Computed values

Task: estimate the HSE06 hybrid DFT result for Al$_2$O$_3$/In$_{0.5}$Ga$_{0.5}$As(110) with Ga_As near the interface (interface 1 (Al$_2$O$_3$ on the upper (110) face of In$_{0.5}$Ga$_{0.5}$As), 5.1 Å into In$_{0.5}$Ga$_{0.5}$As, bonded to 2 Ga + 2 In) (remark: one site in one model; this method missed its lab check).
Answer: optical (vertical) defect level for charge -1 → 0, referenced to the valence band edge of In$_{0.5}$Ga$_{0.5}$As 0.06 eV, structural relaxation energy after vertical charging, q = -1 to q = 0 0.23 eV and offset ΔQ of the potential energy minima in the configuration coordinate diagram, 0/-1 4.7 amu^½ Å